Formula	Symmetry	Method	Remark	Result
Eu2Mo3O12	C2/c	r²SCAN	with most of the surface rearranged	elongation of the Wulff shape 1.21; flatness of the crystal's equilibrium form 1.08; surface area fraction of the dominant form on the equilibrium crystal shape 33 %; ⟨γ⟩_Wulff 0.527 J/m^2; formation energy of a 5 nm nanoparticle -2.458 eV/atom; equilibrium morphology sphericity 0.92
SrEuAs2	P-62m	r2SCAN+rVV10	-	elongation of the Wulff shape 1; flatness of the crystal's equilibrium form 1.17; ⟨γ⟩_Wulff 0.809 J/m^2; formation energy of a 5 nm nanoparticle -1.135 eV/atom; equilibrium morphology sphericity 0.93
Ca₃Cu₂Zn₂P₄	P3̄m1, trigonal	r2SCAN+rVV10	-	elongation of the Wulff shape 1; flatness of the crystal's equilibrium form 1.413; surface area fraction of the dominant form on the equilibrium crystal shape 41 %; ⟨γ⟩_Wulff 0.98 J/m^2; formation energy of a 5 nm nanoparticle -0.781 eV/atom; equilibrium morphology sphericity 0.90
Pd5Te2	C2/m	r²SCAN	with most of the surface rearranged	elongation of the Wulff shape 1.06; flatness of the crystal's equilibrium form 1.049; formation energy of a 5 nm nanoparticle -0.180 eV/atom
stannite-type Cu₂CdGeTe₄	-	r2SCAN+rVV10	-	elongation of the Wulff shape 1; flatness of the crystal's equilibrium form 1.14; ⟨γ⟩_Wulff 0.51 J/m^2; formation energy of a 5 nm nanoparticle -0.086 eV/atom; equilibrium morphology sphericity 0.95; proportion of the equilibrium crystal habit covered by {001} faces 13 %
CaMn(CO₃)₂	R3̄, rhombohedral	r²SCAN	-	elongation of the Wulff shape 1; flatness of the crystal's equilibrium form 1.325; surface area fraction of the dominant form on the equilibrium crystal shape 80 %; ⟨γ⟩_Wulff 0.53 J/m^2; formation energy of a 5 nm nanoparticle -2.036 eV/atom; equilibrium morphology sphericity 0.86
Hf₃Si₂	P4/mbm, tetragonal	r²SCAN	-	elongation of the Wulff shape 1; flatness of the crystal's equilibrium form 1.019; ⟨γ⟩_Wulff 2.18 J/m^2; formation energy of a 5 nm nanoparticle -0.539 eV/atom; equilibrium morphology sphericity 0.96
TaMoN	P4/nmm, tetragonal	r²SCAN	-	elongation of the Wulff shape 1; flatness of the crystal's equilibrium form 1.744; surface area fraction of the dominant form on the equilibrium crystal shape 47 %; ⟨γ⟩_Wulff 2.10 J/m^2; formation energy of a 5 nm nanoparticle -0.649 eV/atom; equilibrium morphology sphericity 0.82